HISS run on interstitial C near the interface of SiO2 on 4H-SiC(11-20), 0.7 Å into the amorphous SiO2 from interface 2, bonded to 1 C + 1 O at charge +2, bonded to 1 C + 1 O + 1 Si at charge -2 (remark: one site in one model; the same calculation in HSE06 missed its lab check) finished: transition level above valence band of 4H-SiC (+2/0) = 1.28 eV, transition level above valence band of 4H-SiC (0/-1) = 3.41 eV
r2SCAN meta-GGA run on Al₂O₃/4H-SiC(0001) interface with one nearby C atom replaced by Si, 5.8 Å from interface 2 toward the 4H-SiC bulk, C face (000-1) of 4H-SiC in contact with Al₂O₃, Si-coordinated site, CN = 4 (remark: one site in one model; one charge is only metastable; the same calculation in HSE06 missed its lab check) finished: transition level above valence band of 4H-SiC (+2/+1) = -0.30 eV